Task: estimate the PBEsol, with HSE06's band energies result for CuPt-ordered GaAlAs2 (R3m).
Answer: hole momentum relaxation time 76 fs, mobility of holes in the c direction for tetragonal, trigonal or hexagonal symmetry 220 cm² V⁻¹ s⁻¹, hole mobility μ$_{h}$ along the most favorable axis, calculated with full matrix elements 300 cm² V⁻¹ s⁻¹, p-type Seebeck coefficient magnitude predicted by that model for 10¹⁸ carriers/cm³ 400 μV/K, hole density-of-states effective mass (HSE06 bands) 0.61 m_0 and μ$_{e}$ ⊥ c (tetragonal, trigonal or hexagonal) 5300 cm² V⁻¹ s⁻¹

Task: estimate the Boltzmann equation in r2SCAN+U result for monoclinic ZrVO$_{4}$ (#13) (remark: without scattering by spins).
Answer: lattice thermal conductivity anisotropy κ$_{max}$/κ$_{min}$ at 300 K (r2SCAN+U, BTE) 1.74, κ$_{lat}$ along the lowest-conductivity axis (T = 300 K, BTE, r²SCAN+U) 6.12 W/mK and κ$_{l}$,avg (300 K, phonon BTE, r2SCAN+U) 8.71 W/mK

Task: estimate the r2SCAN result for tetragonal LaCr$_{2}$Si$_{2}$C (#123).
Answer: hyperbolic window width ΔE 0.00 eV, C* (CIE L*C*h) 2, perceptual lightness L* 75, a* (CIE 1976 L*a*b*) 0.00, CIELAB yellow-blue coordinate b* 1 and lowest plasma energy E$_{p}$ over electric-field directions 2.09 eV

Q: What does r2SCAN+rVV10 give for Sr3GeO5 (I4cm)?
A: The V/N is 15 Å³/atom.

Q: What does r2SCAN give for Tc2Co (Cmcm)?
A: The mass per unit volume is 10.75 g/cm^3, the energy relative to competing phases is 124 meV atom⁻¹, the cohesive energy of the solid is 5.63 eV/atom and the DOS at the Fermi level is 0.87 per eV per atom.

Task: estimate the r2SCAN+rVV10 result for Au2(SeO3)2(SeO4) (Cmc21).
Answer: energy separation to the next conduction band at the CBM 0.40 eV, minimum splitting between the top two valence bands near the VBM 0.00 eV, hole effective mass in the lightest direction 1.79 m_0, m$_{h}$* along the heaviest direction 33.67 m_0, abs(E$_{v}$↑ − E$_{v}$↓) 0.00 eV and energy separation to the next band at the valence band maximum 0.07 eV

Q: What does r2SCAN+U+rVV10 give for the (10$\bar{1}$) monoclinic CsTlMnCl$_{4}$ surface (#11)?
A: The surface energy per unit area is 0.2 J/m².

Task: estimate the MPB, on r2SCAN with the gap of HSE06 result for monoclinic La$_{2}$SiO$_{5}$.
Answer: minimum center-to-center spacing of two waveguides at a wavelength of 532 nm 1154 nm

Task: estimate the r2SCAN, with independent particles result for tetragonal Fe$_{6}$CoSi (#123).
Answer: 365 nm k value of the film 2.90 and real part of the film's complex refractive index at 365 nm 2.38

Q: What does r2SCAN, harmonic give for tetragonal AgCuZnSnTe$_{4}$ (#82) (element: Cu)?
A: The lowest optical phonon frequency ω$_{opt}$(Γ) in r2SCAN (< 0 if imaginary) is 42 1/cm, the maximum Γ-point phonon frequency ω$_{max}$ (r²SCAN, no non-analytic term correction) is 177 1/cm, the minimum r2SCAN phonon frequency at cell-doubling zone-boundary points (negative if imaginary) is 32 1/cm, the most negative vibrational frequency with the r2SCAN meta-GGA (0 if all frequencies are real) is 0 1/cm, the maximum phonon frequency (r2SCAN) is 184 1/cm and the average phonon frequency ⟨ω⟩ calculated with r2SCAN is 112 1/cm.

Task: estimate the r2SCAN+rVV10, harmonic result for RbSF5 (Pnma).
Answer: lowest phonon frequency at zone-boundary points that double the primitive cell (dispersion-corrected r2SCAN, negative if imaginary) 21.5 1/cm, maximum Γ-point phonon frequency ω$_{max}$ (r²SCAN, no non-analytic term correction) 781 1/cm, lowest optical phonon frequency ω$_{opt}$(Γ) in r2SCAN (< 0 if imaginary) 35 1/cm, average phonon frequency ⟨ω⟩ calculated with r2SCAN 287 1/cm, r2SCAN zero-point vibrational energy 53.4 meV atom⁻¹ and first phonon bandgap edge ratio f$_{upper}$/f$_{lower}$ from vdW-corrected r2SCAN (1 when no gap exists) 1.56

Q: What does vdW-DF-cx give for orthorhombic ordered Sn$_{0.5}$Ge$_{0.5}$Se (#26)?
A: The total magnetic moment per atom is 0.0 μ_B/atom.